Calculations on Sc8Ni2Ru(100) (C2/m, monoclinic) (no spin) with r²SCAN yield a surface energy γ of 1.44 J m-2.